Computed values

Compound & Space group & System & measured & Method & Remark & Formation energy from the elements [eV atom⁻¹] \\
\hline
Ga3Al2PSb4 & Cm & - & - & PBE+D3 & doubtful: it includes the strain energy of another functional's geometry & -0.20 \\
rhombohedral ordered Na$_{0.5}$Li$_{0.5}$BiO$_3$ & R32 & - & - & WC & - & -1.11 \\
RbC2N3 & Pbcm & - & - & PBEsol & - & -0.09 \\
tetragonal ClCsITl & P4mm & - & - & PET-OMat-S (machine-learned potential) & - & -1.44 \\
monoclinic AlIn$_2$N$_2$P & Cm & - & - & MS2 & doubtful: it includes the strain energy of another functional's geometry & -0.28 \\
Ge3Si7C2 & Cm & - & - & LAK & doubtful: it includes the strain energy of another functional's geometry & 0.27 \\
WReS$_4$ & C2/m & - & - & rev-vdW-DF2 & - & -0.69 \\
wurtzite BP & P63mc & - & BP (cubic, F-43m): formation enthalpy -0.598 eV/atom (298 K) & r2SCAN & - & -0.47 \\
HfGeO4 & P21/m & - & - & MACE-MPA-0+D3(BJ) (machine-learned potential) & - & -2.74 \\
HfTi3NbN5 & Imm2 & - & - & revTPSS & doubtful: it includes the strain energy of another functional's geometry & -1.67 \\
monoclinic In$_3$O$_6$Sc & Pc & - & - & SCAN & - & -2.33 \\
cubic Ag$_3$AuMg$_4$ & Im$\bar{3}$m & - & - & r2SCAN & - & -0.33 \\
GeSi2 & C2/m & - & - & MACE-MPA-0 (machine-learned potential) & - & 0.02 \\
In5GaAl2P6Sb2 & Pm & - & - & AM05 & - & -0.18 \\
AlGa$_2$In$_3$Se$_6$ & - & freestanding sheet & - & PET-MAD-S 1.6 (machine-learned potential) & - & -0.67 \\
trigonal HfSeTe & P3m1 & - & - & r2SCAN+rVV10 & doubtful: it includes the strain energy of another functional's geometry & -1.25 \\